First-principles data

Calculations on ordered Ge0.25Sn0.125Si0.625 (R3m) with GFN1-xTB (tight binding) (remark: doubtful: the cell and its end members may not have kept one structure) yield a ΔE_mix vs. R3m GeSi3 and R3m GeSn3 of 51.16 meV atom⁻¹.